Calculated properties

CHOH* on CO-precovered Ir(111), 7.8 CO nm⁻² (in-plane cell area 1.03 nm²) was studied in RPBE//rev-vdW-DF2 (remark: the same calculation in rev-vdW-DF2 missed its lab check on clean surfaces; the layer rearranges into a higher form than its reference, and a lower one may exist), where its formation energy (gas-phase references: CH$_4$, H$_2$O, H$_2$) equals 2.46 eV and its change in E$_{ads}$ with respect to the pristine surface (positive = less strongly bound) equals 0.91 eV.